Relaxed structures from a DFT study of Cd on Al's site at the Al core of the 30° Shockley partial in AlSb (F-43m)

They can include metastable forms and reference structures, such as a clean host or a free molecule. Learned potentials proposed many of the starting structures, and made any amorphous part.

The defect in the dipole's cell (Al287CdSb288, charge -1), relaxed in r2SCAN:
576
Lattice="23.3494 -21.4254 1.0394 22.1577 21.4254 -0.9375 0 0 17.4789" pbc="T T T"
Sb 13.611 10.252 -0.398
Al 16.157 11.127 -0.257
Al 31.293 11.139 -0.332
Sb 18.731 6.684 -0.21
Sb 26.312 6.666 -0.176
Al 28.829 7.549 -0.238
Al 21.262 7.563 -0.175
Sb 21.23 10.238 -0.19
Sb 28.79 10.223 -0.241
Al 23.756 11.122 -0.185
Sb 16.188 13.803 -0.228
Al 18.724 14.7 -0.155
Al 26.273 14.688 -0.181
Sb 23.872 3.105 -0.088
Al 18.802 4.012 -0.137
Al 26.39 3.991 -0.115
Sb 23.755 13.798 -0.148
Sb 18.794 17.376 -0.068
Sb 26.299 17.364 -0.099
Al 24 0.432 0.042
Al 16.572 0.458 0.048
Al 21.331 18.282 -0.037
Sb 14.118 -0.487 0.136
Al 14.14 -3.169 0.3
Al 29.262 -3.12 0.255
Sb 31.907 -7.562 0.424
Sb 34.453 -3.913 0.418
Al 11.683 -6.869 0.499
Al 34.441 -6.61 0.528
Sb 11.71 -4.238 0.507
Sb 9.133 -7.63 0.641
Al 6.643 -3.148 0.77
Al 37.015 -3.065 0.904
Sb 6.702 -0.455 0.93
Al 4.253 0.488 1.041
Sb 44.925 -0.465 1.169
Al 42.428 0.444 1.23
Sb 37.187 -0.401 1.34
Sb 4.61 3.145 1.317
Al 7.176 4.015 1.393
Sb 7.237 6.694 1.495
Al 37.577 4.068 1.604
Sb 37.615 6.735 1.65
Al 9.789 7.552 1.703
Sb 12.44 3.076 1.827
Sb 35.064 3.265 1.804
Al 32.577 7.638 1.815
Sb 32.56 10.296 1.839
Al 12.345 11.176 1.764
Sb 14.912 6.684 1.87
Sb 30.091 6.679 1.944
Sb 17.433 10.241 1.939
Sb 10.439 -0.669 1.996
Al 14.969 4.008 1.954
Al 30.161 3.999 2.005
Sb 22.526 6.671 2.019
Al 17.45 7.566 1.963
Al 25.049 7.554 2.008
Sb 25.013 10.228 1.996
Al 19.965 11.129 1.994
Al 27.531 11.112 1.952
Sb 19.981 13.805 2.031
Sb 27.52 13.785 1.986
Al 22.508 14.697 2.049
Sb 32.728 -0.452 2.131
Sb 20.076 3.114 2.07
Sb 27.65 3.107 2.078
Al 22.6 3.998 2.084
Sb 22.564 17.373 2.14
Al 25.086 18.281 2.116
Sb 25.285 -0.46 2.231
Al 20.235 0.446 2.245
Al 27.794 0.432 2.198
Sb 17.728 -0.449 2.293
Al 12.822 0.45 2.253
Sb 20.406 -18.298 2.391
Al 22.92 -17.39 2.356
Sb 22.991 -14.714 2.44
Sb 22.923 -4.017 2.378
Al 17.875 -3.122 2.405
Al 25.445 -3.13 2.385
Al 17.966 -13.81 2.501
Al 25.517 -13.822 2.451
Sb 17.972 -11.138 2.532
Sb 25.544 -11.145 2.483
Al 20.488 -10.251 2.483
Al 28.076 -10.258 2.531
Sb 20.465 -7.577 2.467
Sb 28.069 -7.581 2.502
Al 22.985 -6.69 2.451
Sb 15.374 -4.03 2.5
Sb 30.561 -4.009 2.484
Al 33.09 -3.073 2.537
Al 15.418 -6.706 2.55
Al 30.603 -6.684 2.584
Al 10.399 -3.283 2.619
Al 35.049 0.722 2.605
Sb 33.165 -11.177 2.692
Al 12.933 -10.288 2.675
Sb 12.918 -7.624 2.711
Sb 35.716 -7.555 2.744
Al 7.871 -6.754 2.839
Sb 7.884 -4.09 2.903
Al 38.266 -6.697 2.979
Al 8.167 0.46 3
Sb 38.324 -4.019 3.063
Al 40.888 -3.142 3.163
Sb 3.098 -0.462 3.237
Al 0.607 0.458 3.298
Sb 41.157 -0.472 3.385
Al 38.652 0.395 3.474
Sb 8.502 3.086 3.562
Sb 38.802 3.098 3.742
Al 11.078 3.915 3.944
Sb 11.075 6.618 3.918
Al 36.363 7.603 3.857
Al 33.871 4.176 4.005
Sb 33.823 6.819 3.997
Al 13.61 7.557 4.031
Sb 13.612 10.25 3.974
Al 31.302 11.151 4.04
Al 28.831 7.566 4.132
Sb 28.794 10.24 4.129
Al 16.153 11.138 4.11
Sb 16.175 13.82 4.138
Sb 16.256 3.115 4.18
Sb 31.425 3.107 4.182
Al 18.793 4 4.238
Sb 18.726 6.674 4.163
Sb 26.316 6.672 4.192
Al 21.257 7.56 4.198
Sb 21.232 10.235 4.18
Al 23.758 11.124 4.186
Sb 23.768 13.801 4.222
Al 18.715 14.7 4.217
Al 26.289 14.695 4.189
Al 31.524 0.408 4.344
Sb 23.872 3.108 4.28
Al 26.386 3.997 4.254
Sb 18.775 17.376 4.312
Sb 26.344 17.376 4.27
Al 21.31 18.281 4.335
Sb 21.525 -0.455 4.421
Sb 29.017 -0.458 4.421
Al 24.027 0.437 4.403
Al 16.407 0.451 4.446
Sb 24.17 -18.288 4.534
Al 19.144 -17.403 4.591
Al 26.703 -17.383 4.551
Sb 26.781 -14.707 4.64
Al 21.726 -13.824 4.632
Sb 24.255 -7.58 4.644
Sb 19.146 -4.02 4.586
Sb 26.728 -4.022 4.592
Al 21.656 -3.126 4.554
Al 29.256 -3.12 4.635
Sb 13.878 -0.468 4.564
Sb 19.21 -14.721 4.67
Al 29.319 -13.82 4.71
Sb 21.747 -11.146 4.666
Sb 29.359 -11.138 4.73
Al 16.715 -10.258 4.728
Al 24.27 -10.255 4.664
Sb 16.693 -7.587 4.719
Al 19.204 -6.693 4.653
Al 26.785 -6.695 4.673
Al 14.097 -3.138 4.674
Sb 14.21 -11.163 4.826
Sb 31.916 -7.553 4.794
Sb 34.483 -3.904 4.786
Al 31.9 -10.246 4.851
Al 11.623 -6.694 4.878
Al 34.453 -6.607 4.893
Sb 11.589 -3.996 4.892
Sb 9.124 -7.607 5.013
Al 6.71 -3.154 5.136
Sb 6.987 -0.472 5.241
Al 35.118 0.72 5.223
Al 37.07 -3.097 5.254
Al 4.459 0.456 5.374
Sb 44.834 -0.462 5.551
Al 42.335 0.448 5.621
Sb 37.441 -0.471 5.692
Sb 4.642 3.13 5.678
Al 7.196 4.007 5.743
Sb 7.249 6.689 5.852
Al 37.607 4.074 5.951
Sb 37.625 6.739 6.022
Sb 35.116 3.236 6.134
Al 9.796 7.554 6.065
Al 12.345 11.18 6.133
Sb 12.4 3.05 6.22
Sb 14.899 6.666 6.245
Al 32.575 7.635 6.205
Sb 32.56 10.294 6.213
Al 14.946 3.983 6.333
Sb 30.086 6.682 6.31
Al 17.44 7.558 6.331
Sb 17.428 10.236 6.303
Al 27.53 11.108 6.326
Sb 20.082 3.114 6.439
Sb 27.643 3.108 6.444
Al 30.151 4.003 6.35
Sb 22.528 6.671 6.389
Al 25.051 7.553 6.378
Sb 25.011 10.227 6.368
Al 19.963 11.125 6.362
Sb 19.982 13.801 6.396
Sb 27.514 13.779 6.365
Al 22.509 14.697 6.413
Sb 32.968 -0.387 6.485
Al 22.605 3.998 6.455
Sb 22.569 17.374 6.497
Al 25.092 18.287 6.469
Sb 17.756 -0.455 6.596
Sb 25.26 -0.463 6.613
Al 20.256 0.446 6.581
Al 27.761 0.434 6.587
Al 22.908 -17.389 6.728
Sb 20.387 -18.296 6.763
Sb 22.985 -14.712 6.81
Al 25.511 -13.813 6.823
Sb 20.464 -7.576 6.843
Al 22.984 -6.69 6.824
Sb 15.376 -4.038 6.841
Sb 22.921 -4.017 6.754
Sb 30.591 -3.983 6.85
Al 17.876 -3.127 6.759
Al 25.442 -3.131 6.758
Al 12.665 0.431 6.806
Al 17.974 -13.807 6.871
Sb 17.974 -11.134 6.907
Sb 25.546 -11.136 6.852
Al 20.49 -10.249 6.856
Al 28.08 -10.248 6.903
Sb 28.081 -7.568 6.872
Al 15.422 -6.712 6.905
Al 33.128 -3.036 6.899
Al 12.932 -10.295 7.009
Sb 12.921 -7.632 7.004
Al 30.618 -6.665 6.953
Sb 33.168 -11.176 7.059
Sb 35.712 -7.551 7.117
Al 7.864 -6.762 7.223
Al 10.372 -3.277 7.195
Sb 7.862 -4.102 7.314
Al 38.262 -6.695 7.36
Sb 38.312 -4.017 7.461
Al 40.871 -3.133 7.547
Sb 3.137 -0.453 7.524
Al 0.639 0.459 7.606
Al 8.006 0.489 7.558
Sb 10.372 -0.66 7.812
Sb 41.087 -0.459 7.801
Al 38.582 0.465 7.932
Sb 8.464 3.117 7.954
Sb 38.79 3.143 8.129
Al 36.359 7.611 8.228
Al 11.056 3.931 8.326
Al 33.869 4.068 8.348
Sb 11.065 6.629 8.291
Sb 33.844 6.74 8.349
Sb 13.611 10.254 8.343
Al 13.605 7.561 8.402
Al 31.291 11.141 8.41
Sb 16.276 3.115 8.547
Sb 31.395 3.13 8.539
Sb 18.73 6.684 8.531
Al 28.829 7.548 8.508
Sb 28.789 10.222 8.5
Al 16.156 11.131 8.477
Sb 16.185 13.808 8.503
Al 31.598 0.462 8.627
Al 18.802 4.013 8.604
Al 26.391 3.993 8.63
Sb 26.311 6.666 8.565
Al 21.261 7.564 8.567
Sb 21.229 10.239 8.551
Al 23.755 11.123 8.557
Sb 23.753 13.799 8.594
Al 18.722 14.701 8.583
Al 26.271 14.689 8.561
Sb 26.298 17.365 8.643
Sb 29.084 -0.448 8.747
Sb 23.873 3.105 8.653
Sb 18.791 17.376 8.676
Al 21.328 18.283 8.7
Sb 21.486 -0.453 8.801
Al 23.999 0.432 8.785
Al 16.572 0.459 8.789
Sb 24.176 -18.289 8.894
Al 26.71 -17.386 8.906
Al 21.643 -3.124 8.925
Sb 14.117 -0.487 8.877
Al 19.145 -17.396 8.97
Sb 19.21 -14.716 9.044
Sb 26.784 -14.71 8.999
Al 21.727 -13.822 9.005
Sb 21.751 -11.144 9.036
Al 24.274 -10.252 9.035
Sb 24.263 -7.577 9.013
Al 19.191 -6.689 9.025
Al 26.792 -6.687 9.041
Sb 19.129 -4.014 8.958
Sb 26.74 -4.013 8.958
Al 14.14 -3.169 9.04
Al 29.272 -3.113 9
Al 29.325 -13.831 9.072
Sb 29.359 -11.146 9.097
Al 16.703 -10.257 9.1
Sb 16.677 -7.583 9.092
Sb 14.188 -11.141 9.196
Al 31.898 -10.249 9.219
Sb 31.912 -7.555 9.165
Al 11.682 -6.869 9.239
Sb 11.71 -4.238 9.247
Sb 34.468 -3.906 9.163
Al 34.446 -6.606 9.268
Sb 9.132 -7.629 9.381
Al 6.641 -3.147 9.512
Al 37.036 -3.065 9.642
Sb 6.7 -0.454 9.671
Al 4.25 0.488 9.782
Sb 44.922 -0.463 9.894
Al 42.425 0.447 9.954
Sb 37.23 -0.41 10.055
Sb 4.609 3.145 10.058
Al 7.176 4.015 10.133
Sb 7.237 6.694 10.234
Al 37.572 4.066 10.352
Sb 37.616 6.733 10.393
Al 9.788 7.553 10.442
Sb 35.065 3.26 10.537
Al 32.587 7.62 10.547
Al 12.342 11.18 10.504
Sb 12.44 3.076 10.566
Sb 14.911 6.685 10.61
Sb 32.564 10.282 10.57
Sb 10.438 -0.669 10.739
Al 14.968 4.008 10.694
Sb 30.097 6.669 10.682
Al 17.449 7.571 10.702
Sb 17.43 10.247 10.677
Sb 25.013 10.228 10.737
Al 19.963 11.132 10.734
Al 27.532 11.111 10.693
Sb 27.52 13.784 10.727
Sb 20.077 3.115 10.811
Sb 27.66 3.104 10.816
Al 22.601 3.998 10.825
Al 30.176 3.987 10.762
Sb 22.527 6.671 10.759
Al 25.05 7.554 10.75
Sb 19.975 13.809 10.773
Al 22.503 14.7 10.79
Sb 32.739 -0.45 10.857
Al 27.816 0.43 10.933
Sb 22.557 17.376 10.881
Al 25.08 18.283 10.856
Sb 25.301 -0.459 10.963
Sb 17.729 -0.449 11.033
Al 12.821 0.45 10.994
Al 20.237 0.446 10.986
Sb 20.399 -18.296 11.132
Al 22.915 -17.39 11.095
Sb 22.926 -4.015 11.116
Al 17.875 -3.122 11.144
Al 25.449 -3.129 11.123
Sb 22.991 -14.714 11.179
Al 17.965 -13.81 11.244
Al 25.516 -13.822 11.19
Sb 25.544 -11.145 11.222
Al 20.488 -10.25 11.223
Sb 20.467 -7.576 11.205
Sb 28.071 -7.58 11.241
Al 22.987 -6.688 11.189
Sb 15.375 -4.031 11.239
Sb 30.567 -4.005 11.225
Sb 17.973 -11.137 11.271
Al 28.076 -10.257 11.271
Al 15.418 -6.707 11.289
Al 30.604 -6.68 11.326
Al 33.096 -3.066 11.282
Al 35.086 0.701 11.278
Sb 33.165 -11.177 11.431
Al 12.933 -10.291 11.414
Sb 12.919 -7.626 11.449
Al 10.398 -3.283 11.359
Sb 35.712 -7.55 11.488
Al 7.871 -6.755 11.581
Sb 7.884 -4.09 11.644
Al 38.266 -6.703 11.715
Al 8.165 0.46 11.741
Sb 38.326 -4.033 11.802
Al 40.881 -3.132 11.906
Sb 3.085 -0.46 11.976
Al 0.591 0.457 12.037
Sb 41.174 -0.465 12.107
Al 38.667 0.389 12.219
Sb 8.501 3.086 12.302
Sb 38.781 3.095 12.498
Al 36.362 7.603 12.601
Al 11.078 3.916 12.683
Sb 11.074 6.619 12.657
Sb 33.826 6.807 12.729
Sb 13.611 10.252 12.713
Al 33.895 4.159 12.775
Al 13.609 7.558 12.771
Al 31.308 11.14 12.776
Sb 16.256 3.115 12.919
Sb 31.445 3.088 12.929
Sb 18.725 6.676 12.901
Sb 26.321 6.669 12.931
Al 21.256 7.561 12.937
Al 28.838 7.56 12.871
Sb 21.23 10.237 12.919
Sb 28.797 10.235 12.866
Al 16.151 11.14 12.851
Al 23.757 11.125 12.925
Sb 16.17 13.821 12.882
Al 26.287 14.696 12.928
Sb 23.877 3.107 13.018
Al 18.793 4.002 12.977
Al 26.393 3.993 12.993
Sb 23.765 13.803 12.961
Al 18.708 14.706 12.959
Sb 26.341 17.377 13.008
Al 24.039 0.436 13.139
Al 31.567 0.386 13.119
Sb 18.764 17.382 13.057
Al 21.301 18.284 13.078
Sb 21.534 -0.454 13.158
Sb 29.039 -0.457 13.154
Al 16.407 0.451 13.186
Sb 24.164 -18.289 13.274
Al 19.122 -17.408 13.334
Al 26.698 -17.384 13.29
Sb 19.148 -4.018 13.325
Sb 26.728 -4.023 13.329
Al 21.659 -3.125 13.292
Sb 13.878 -0.468 13.303
Sb 19.209 -14.724 13.411
Sb 26.779 -14.708 13.379
Al 21.724 -13.826 13.371
Al 29.317 -13.821 13.448
Sb 21.746 -11.147 13.405
Al 24.269 -10.257 13.402
Sb 24.254 -7.581 13.382
Al 19.206 -6.691 13.392
Al 26.783 -6.696 13.411
Al 14.097 -3.139 13.413
Al 29.255 -3.119 13.375
Sb 29.357 -11.14 13.469
Al 16.716 -10.256 13.468
Sb 16.695 -7.585 13.458
Sb 31.915 -7.554 13.534
Sb 34.481 -3.887 13.537
Sb 14.212 -11.163 13.565
Al 31.898 -10.246 13.59
Al 11.624 -6.697 13.616
Al 34.446 -6.588 13.634
Sb 11.59 -3.998 13.631
Sb 9.127 -7.616 13.75
Al 6.708 -3.154 13.875
Cd 35.164 0.663 13.892
Al 37.09 -3.112 14.005
Sb 6.979 -0.472 13.98
Al 4.45 0.456 14.113
Sb 44.822 -0.459 14.296
Sb 37.589 -0.554 14.433
Al 42.318 0.444 14.369
Sb 4.639 3.129 14.417
Al 7.194 4.006 14.482
Sb 7.247 6.688 14.592
Al 37.575 4.096 14.705
Sb 37.638 6.757 14.764
Al 9.794 7.553 14.805
Sb 35.111 3.269 14.919
Al 32.584 7.625 14.942
Al 12.341 11.181 14.871
Sb 12.399 3.05 14.959
Sb 14.898 6.666 14.983
Sb 30.092 6.676 15.049
Sb 17.427 10.237 15.043
Sb 32.563 10.286 14.952
Al 14.946 3.983 15.072
Al 30.162 3.995 15.086
Sb 22.53 6.671 15.126
Al 17.44 7.559 15.071
Al 25.053 7.552 15.115
Sb 25.012 10.226 15.105
Al 19.961 11.126 15.101
Al 27.531 11.107 15.062
Sb 19.98 13.803 15.134
Sb 27.515 13.778 15.101
Sb 20.083 3.115 15.177
Sb 27.65 3.104 15.184
Al 22.606 3.997 15.192
Al 22.507 14.698 15.152
Sb 22.567 17.375 15.236
Al 25.09 18.287 15.209
Sb 17.759 -0.455 15.334
Sb 32.936 -0.413 15.291
Al 20.26 0.446 15.318
Al 27.775 0.429 15.32
Sb 25.27 -0.462 15.352
Sb 20.378 -18.299 15.502
Al 22.899 -17.393 15.467
Sb 22.981 -14.716 15.55
Sb 22.923 -4.016 15.493
Al 17.878 -3.127 15.498
Al 25.444 -3.131 15.496
Al 12.665 0.431 15.545
Al 17.98 -13.794 15.61
Al 25.506 -13.819 15.562
Sb 17.98 -11.124 15.647
Sb 25.539 -11.144 15.591
Al 28.072 -10.259 15.642
Al 20.494 -10.243 15.596
Sb 20.467 -7.571 15.582
Sb 28.068 -7.583 15.611
Al 15.423 -6.712 15.644
Al 22.986 -6.688 15.563
Sb 15.377 -4.038 15.58
Sb 30.568 -4.013 15.588
Al 33.085 -3.036 15.641
Al 12.933 -10.295 15.748
Sb 12.922 -7.632 15.744
Al 30.601 -6.684 15.691
Sb 33.165 -11.178 15.798
Sb 35.706 -7.551 15.855
Al 10.373 -3.279 15.933
Al 7.866 -6.766 15.959
Al 38.257 -6.706 16.113
Sb 7.863 -4.105 16.051
Sb 38.306 -4.035 16.219
Al 40.856 -3.127 16.293
Sb 3.131 -0.453 16.266
Al 8.005 0.489 16.295
Al 0.63 0.458 16.35
Sb 10.371 -0.661 16.548
Sb 41.085 -0.455 16.571
Al 38.571 0.46 16.677
Sb 8.464 3.117 16.692
Sb 38.785 3.14 16.863
Sb 11.065 6.629 17.03
Al 36.357 7.616 16.963
Al 11.056 3.93 17.065
Al 33.862 4.092 17.086
Sb 33.838 6.759 17.111
Al 13.604 7.56 17.14
Sb 16.277 3.115 17.285
Sb 31.393 3.127 17.285
Al 31.567 0.451 17.367
Sb 21.487 -0.453 17.54
Sb 29.061 -0.455 17.507
Sb 24.174 -18.29 17.632
Al 26.708 -17.388 17.645
Al 19.138 -17.401 17.711
Sb 26.782 -14.711 17.739
Al 21.726 -13.824 17.745
Sb 19.13 -4.013 17.698
Sb 26.733 -4.019 17.7
Al 21.644 -3.124 17.664
Sb 19.21 -14.719 17.783
Al 29.323 -13.833 17.812
Sb 21.75 -11.146 17.776
Sb 29.357 -11.15 17.836
Al 16.704 -10.254 17.839
Al 24.272 -10.255 17.775
Sb 16.678 -7.58 17.832
Sb 24.259 -7.58 17.753
Al 19.192 -6.688 17.764
Al 26.787 -6.693 17.78
Sb 14.188 -11.136 17.937
Al 31.896 -10.253 17.959
